Simulation summary

We ran r2SCAN on TaB (Cmcm) (+1.5% uniaxial strain along [001]) and found that its longest Ta–X distance (X = first-shell neighbor) is 2.548 Å and its ⟨ε$_{⊥}$⟩ is -0.330 %.